Calculated properties

formula & system & functional & remark & adsorption energy, defined as E(adsorbate/surface) − E(surface) − E(free adsorbate) [eV] \\
\hline
MeNH2 adsorbed on α-quartz SiO2(0001) with 9.7 geminal silanols per nm² & coverage 0.70 per nm², intact & rev-vdW-DF2//r²SCAN+rVV10 & the same calculation in r2SCAN+rVV10 missed its lab check & -0.72 \\